DFT results

Cs2WBr6 [Fm-3m] by PBEsol => νH 0.273, isotropic aggregate VP 2.016 km/s, transverse acoustic velocity vT in polycrystalline form 1.127 km/s, Debye temperature from elastic wave velocities 116.8 K
Sr2ZrPdO6 [Fm-3m] by PBEsol => νH 0.272, isotropic aggregate VP 6.948 km/s, transverse acoustic velocity vT in polycrystalline form 3.890 km/s, Debye temperature from elastic wave velocities 550.7 K